KNaHI (space group P4mm, no. 99) was studied in DFT-PBE, where its average electron effective mass equals 0.41 m0.
Pb3HgS4 (space group R-3m, no. 166) was studied in DFT-PBEsol, where its V/N equals 24.3 Å3/atom.